Simulation summary

Compound	Symmetry	Method	Result
Mg3Ag12In	P4/mmm	r²SCAN	interband ε2 (3 eV) 6.0; interband ε2 (5 eV) 3.2
Y₃Mg₃CuAuZn	P6̄, No. 174	r²SCAN	interband ε2 (3 eV) 7.8; interband ε2 (5 eV) 6.7
ScHfZn3	Cmcm	r²SCAN	interband ε2 (3 eV) 8.6; interband ε2 (5 eV) 10
CaLaPdGa	F4̄3m, No. 216	r²SCAN	interband ε2 (3 eV) 7.1; interband ε2 (5 eV) 8.7
Y2CuAg3	P4mm	r²SCAN	interband ε2 (3 eV) 8.4; interband ε2 (5 eV) 5.8
Ni3Ge2	R-3m	r²SCAN	interband ε2 (0.5 eV) 54; interband ε2 (0.75 eV) 53; interband ε2 (1 eV) 51; interband ε2 (1.25 eV) 41; interband ε2 (1.5 eV) 44; interband ε2 (2 eV) 20
Zr₃PdS	Cmcm, No. 63	r²SCAN	interband ε2 (3 eV) 11; interband ε2 (5 eV) 7.8
TiPd8Cu2	C2/m	r²SCAN	interband ε2 (3 eV) 14; interband ε2 (5 eV) 5.4
Pt₂Al	Pnma, No. 62	r²SCAN	interband ε2 (3 eV) 13; interband ε2 (5 eV) 6.5
MgHf₃Ru₂	P4/mmm, No. 123	r²SCAN	interband ε2 (3 eV) 13; interband ε2 (5 eV) 12
DyNi2B2C	I4/mmm	r²SCAN	interband ε2 (0.5 eV) 19; interband ε2 (0.75 eV) 25; interband ε2 (1 eV) 20; interband ε2 (1.25 eV) 16; interband ε2 (1.5 eV) 17; interband ε2 (2 eV) 17
Mg2AuZn	P4/mmm	r²SCAN	interband ε2 (0.5 eV) 47; interband ε2 (0.75 eV) 62; interband ε2 (1 eV) 55; interband ε2 (1.25 eV) 62; interband ε2 (1.5 eV) 28; interband ε2 (2 eV) 11